Simulation summary

Compound, Symmetry, Case, Theory, Remark, Result
amorphous indium-zinc oxide (1:2 In:Zn), -, "In atom (neighbours O at 2.08, 2.10, 2.11 and 2.17 Å; H at 1.95 Å; nearest metal Zn at 2.98 Å; 1.95 Å from the defect) at an O vacancy holding two H (charge +1; as two H on metals; the missing O was bonded to 2 In and 2 Zn; nearest metals Zn at 1.9 Å, In at 2.1 Å, In at 2.3 Å, Zn at 3.0 Å and Zn at 3.4 Å)", r2SCAN meta-GGA, a learned potential made the glass; this form is never the stable one in HSE06, net s spin on the atom (in its PAW sphere) -0.001 electrons; net p spin on the atom (in its PAW sphere) 0.001 electrons; net d spin on the atom (in its PAW sphere) 0.001 electrons
CuAl, #12, "off-center Cl on the Cu site, 4i Wyckoff site of Cu, closest atom Al at a distance of 2.49 Å, unit cell with β = 125°", LAK + defect scattering theory, not checked against measurements; a host atom left its site as it relaxed, residual resistivity in the dilute limit (averaged over directions) 21.3 μΩ cm per at.%
amorphous Si3N4 with 4.3 F and 4.3 NH per nm², -, "etch step (*N)3SiF + HCl(g) → (*N)2SiClF + *NH (HCl breaking the Si-N back bond), at the Si that starts bonded to F at 1.58, N at 1.73, N at 1.77 and N at 1.80 Å, whose 1.77 Å bond breaks, 1.16 nm² cell", r2SCAN+rVV10, "its edge-sharing tetrahedra may be unusually reactive; one patch of a glass that a learned potential made; one site of one small amorphous model; the surface is metastable, as it has a lower form", zero-point correction to the reaction energy (from the separated reactants to the product) 0.15 eV
non-crystalline SiO2 bearing 4.1 surface OH groups per nm², -, "reaction O-H* + SiH(NMe2)3 → O-Si(NMe2)3* + H2 (first ligand exchange), A_cell = 1.45 nm²", HSE06-D3(BJ)//r2SCAN+rVV10 with a ωB97M-V cluster correction, r2SCAN+rVV10 missed its lab check on barriers; one patch of a glass that a learned potential made, activation barrier (from the adsorbed state) 1.86 eV; transition-state energy (relative to the separated reactants) 0.54 eV; reverse barrier (from the adsorbed products) 2.28 eV
amorphous In-Ga-Zn-O (In:Ga:Zn = 2:2:1), -, "O atom (bonded to 2 In and 1 Ga at 1.91 to 2.11 Å), pristine structure from quench run 6", r2SCAN meta-GGA, such values missed their lab check; a learned potential made the glass, quadrupole coupling C_Q of ¹⁷O 5.19 MHz; field-gradient asymmetry η 0.52
reaction CH2CHC(a) → CHCHC(a) + H(a) on Al-terminated γ-TiAl(110), -, -, optB88-vdW//rev-vdW-DF2, not checked against measurements, reaction energy (each species adsorbed separately) -0.36 eV
O2_i molecule in a-In-Ga-Zn-O at an In:Ga:Zn atomic ratio of 1:4:1, -, "site: beside a void, form at q = 0: triplet O2, metal bonds: none on either O", HSE06 hybrid DFT, "a learned potential made the glass; not checked against measurements, and a related check on crystals missed; one site in one model", transition level below conduction band (0/-2) 0.81 eV; transition level below conduction band (0/-1) 0.96 eV; transition level below conduction band (-1/-2) 0.66 eV
Ni(EtCp)2 adsorbed on Al/Ni-terminated NiAl(110) precovered with 12.2 Al per nm², -, slab cell with a surface area of 1.64 nm², RPBE//rev-vdW-DF2, the same calculation in rev-vdW-DF2 missed its lab check on clean surfaces; it binds differently on the clean surface, change in adsorption energy from the clean surface (positive if weaker) -0.27 eV
Al, Fm-3m, "slip by 1/6[11-2] on (111), under 2% tensile biaxial strain in the plane", PBEsol on r2SCAN geometries, not checked against measurements, unstable stacking fault energy (relaxed only along the normal) 175 mJ/m²; fault energy after the whole slip (relaxed only along the normal) 127 mJ/m²
gas-phase dissociation AlMeCl⁻ → AlCl⁻ + CH3, -, -, ωB97M-V//ωB97X-D3(BJ), not checked against measurements, dissociation energy at 0 K 2.90 eV
gas-phase reaction Zr(NMe2)3(NiPr2) → ZrH(NMe2)3 + iPrN=CMe2, -, -, PBE0-D3(BJ), -, magnitude of the transition state's imaginary frequency 187 cm-1; C-H distance in the transition state (breaking bond) 2.081 Å; Zr-N distance in the transition state (breaking bond) 2.368 Å; Zr-H distance in the transition state (forming bond) 1.967 Å
gaseous RuO2F, -, name: fluorodioxoruthenium, binary-encounter-Bethe (BEB) theory on Hartree-Fock orbitals with an ωB97M-V threshold, not checked against measurements; its ionization threshold is unsure; Hartree-Fock's electronic state may differ from DFT's, total electron-impact ionization cross section at 100 eV 7.16 Å²; total electron-impact ionization cross section at 200 eV 6.49 Å²; total electron-impact ionization cross section at 500 eV 4.25 Å²; total electron-impact ionization cross section at 1000 eV 2.69 Å²
HfZrO4, #7, "point defect Ga_Hf, net spin moment: 2 μB for charge +1, 1 μB for charge 0, metastable defect configuration for charge +1", r2SCAN meta-GGA, the same atoms are lower as another defect; one charge would lose its carrier to a band; such energies were too low in their lab check, vertical emission energy if radiative (electron capture at charge +1) 3.86 eV
atomic H adsorbed on Si-terminated C54-TiSi2(111) precovered with 4.4 CH3CH(CH3)O per nm², -, 1.36 nm² cell, r2SCAN+rVV10//rev-vdW-DF2, the same calculation in rev-vdW-DF2 missed its lab check on clean surfaces; the surface itself rearranges; the layer has a lower arrangement that the search missed; the search may have missed a lower arrangement of the layer, formation energy (against H2(g)) -0.48 eV; change in adsorption energy from the clean surface (positive if weaker) -0.17 eV
dissociative electron attachment to gas-phase RuI(CO)3 yielding I⁻ and Ru(CO)3, -, -, CCSD(T)//ωB97X-D3(BJ), not checked against measurements, thermochemical threshold energy at 0 K -0.53 eV
gas-phase reaction [Hf(nPr)4]2 → 2 Hf(nPr)4, -, -, ωB97M-V//PBE0-D3(BJ), not checked against measurements, dissociation enthalpy at 298 K 62.5 kJ/mol; Gibbs energy of reaction at 298 K and 1 bar -11 kJ/mol; Gibbs energy of reaction at 500 K and 1 bar -59 kJ/mol; Gibbs energy of reaction at 700 K and 1 bar -107 kJ/mol
the aqueous equilibrium [Fe(H2O)6]³⁺ + HS⁻ ⇌ [Fe(HS)(H2O)5]²⁺ + H2O, -, "ligand, in any protonation state: sulfide", ωB97M-V/SMD//B3LYP-D4 with no outer waters, this method missed its lab check; the method's mean absolute error on like measurements is 8.1 log units, log10 of the binding constant at 25 °C 21.1; standard Gibbs energy of reaction at 25 °C -120.5 kJ/mol
amorphous-phase ZrF4, -, "reaction ZrCl* + F* + HCl(g) → ZrCl2* + HF(g) at a top Zr atom (originally bonded to 6 F), 1.39 nm² slab cell", HSE06-D3(BJ)//r2SCAN+rVV10, not checked against measurements; a state may be metastable; one site of one small amorphous model, reaction energy of the ligand's uptake 0.44 eV
β-SiC, -, point defect N_i, HSE06 hybrid DFT, a lower state may be missing; this method missed its lab check on levels, emission width at 300 K (hole capture at charge 0) 0.54 eV
wurtzite AlN, #186, "Si_Al–V_N, charge-state-specific ground-state geometry", r2SCAN meta-GGA, not checked against measurements, "lowest principal value of the elastic dipole (positive if it expands the crystal) (charge +1, Fermi level at the valence band top) -9.9 eV; middle principal value of the elastic dipole (positive if it expands the crystal) (charge +1, Fermi level at the valence band top) -3.9 eV; highest principal value of the elastic dipole (positive if it expands the crystal) (charge +1, Fermi level at the valence band top) 4.2 eV"
the gas-phase dissociative electron attachment e⁻ + AsFBr → AsBr⁻ + F, -, -, r2SCAN-D4//ωB97X-D3(BJ), not checked against measurements, thermochemical threshold energy at 0 K 3.04 eV
Al3Y, P63/mmc, off-center Cl on Y's site, PBEsol + defect scattering theory, not checked against measurements; another form has nearly the same energy, residual resistivity in the dilute limit (averaged over directions) 45.4 μΩ cm per at.%
bare W(110), -, "reaction Ru(EtCp)2 → Ru(EtCp)* + EtCp* (Ru(EtCp)2 = bis(ethylcyclopentadienyl)ruthenium) at a full inhibitor layer of trimethoxy(propyl)silane (bound by Si(nPr)(OMe)3 → SiC5H13O2* + CH2O* + ½ H2; 2.0 per nm²), 1.48 nm² cell, gas at 10 Pa", transition-state theory on optB88-vdW//r2SCAN+rVV10, "not checked against measurements; a structure isn't fully relaxed; from a constrained structure, not a true saddle; includes a rearrangement of the surface; the final products' energy is unknown; the inhibitors move aside, over an unknown barrier; with estimated vibrations", "log10 of the net rate per site in s⁻¹, ignoring competing reactions (150 °C) -37.8; log10 of the net rate per site in s⁻¹, ignoring competing reactions (250 °C) -30.7; log10 of the net rate per site in s⁻¹, ignoring competing reactions (350 °C) -26.0"
Mo(110) (clean surface), -, "Mo(CO)6 adsorbed on a full inhibitor layer of butanoic acid (bound by nPrCOOH → C4H7O* + O* + ½ H2; 3.9 per nm²), in-plane cell area 1.54 nm²", r2SCAN+rVV10, not checked against measurements, molecular adsorption energy (negative if bound) -0.49 eV